According to HSE06, K2NbTlPo4 (#121) has a computed band gap of 1.40 eV.
According to HSE06, TlSbTe2 (#166) has a computed band gap of 0.32 eV.